| Compound | Space group | Method | Absorption of a small sphere in water (400 to 700 nm) [μm²/μm³] | Absorption of a small sphere in water (700 to 1350 nm) [μm²/μm³] |
|---|---|---|---|---|
| YNi₃Ga₄ | P4/mmm | DFT (r2SCAN) | 20 | 5.0 |
| TaCoRuIr | Pmmm | DFT (r2SCAN) | 7.2 | 3.9 |
| BiTiGeO6 | P-31c | DFT (r2SCAN) | 12 | 6.8 |
| SrAg4P2 | R-3m | DFT (r2SCAN) | 12 | 1.6 |
| MgNbIr₂ | I4/mmm | DFT (r2SCAN) | 8.3 | 4.0 |
| Pd₁₂P₅ | I4/m | DFT (r2SCAN) | 17 | 5.7 |
| YTi₂Ga₂ | I4/mmm | DFT (r2SCAN) | 18 | 7.9 |
| Fe4Co2GeSi | P-4m2 | DFT (r2SCAN) | 14 | 5.6 |
| Pt₂NbGa | P6₃/mmc | DFT (r2SCAN) | 7.9 | 3.0 |
| Ag₂Au₆Sn | C2/m | DFT (r2SCAN) | 22 | 2.9 |
| CuZnAl | Imm2 | DFT (r2SCAN) | 9.3 | 2.3 |
| MgZrPtZn | F4̄3m | DFT (r2SCAN) | 17 | 4.3 |
| Ba₂SnBiSb | Pmmn | r2SCAN+rVV10 | 15 | 4.3 |
| ThHg2 | P63/mmc | DFT (r2SCAN) | 16 | 2.8 |
| CaGe | Cmcm | DFT (r2SCAN) | 10 | 6.2 |
| NaAlGe | P4/nmm | DFT (r2SCAN) | 3.0 | 0.77 |
| Sr2Ru2GeSi | P4mm | DFT (r2SCAN) | 19 | 7.7 |
| Ca₃NiP₄ | Immm | DFT (r2SCAN) | 9.8 | 2.6 |
| YSc5Rh6 | Cmmm | DFT (r2SCAN) | 23 | 5.9 |
| CaPd₃As | Imma | DFT (r2SCAN) | 19 | 5.6 |
| Sc₂PtSi₂ | P4/mbm | DFT (r2SCAN) | 11 | 4.7 |
| LiIrIn₂ | Fm3̄m | DFT (r2SCAN) | 24 | 6.5 |
| Ba₂Mg₄AgGe₃ | P4̄m2 | DFT (r2SCAN) | 13 | 6.3 |
| La₆CuZn₅ | Immm | DFT (r2SCAN) | 20 | 5.3 |
| LuGa₂ | Imma | DFT (r2SCAN) | 11 | 5.6 |
| ScZnGe | P63/mmc | DFT (r2SCAN) | 13 | 3.3 |
| CaMg₂Zn | Cmcm | DFT (r2SCAN) | 23 | 3.0 |
| Nb₅Ag | Cmmm | DFT (r2SCAN) | 12 | 3.1 |
| Pd₂Cu₃Ga₈ | Cmmm | DFT (r2SCAN) | 12 | 3.6 |
| Au | I4/mmm | DFT (r2SCAN) | 32 | 0.67 |
| YZn₆Ga₆ | Immm | DFT (r2SCAN) | 6.5 | 1.9 |
| NdZnTl | P6₃/mmc | DFT (r2SCAN) | 16 | 5.7 |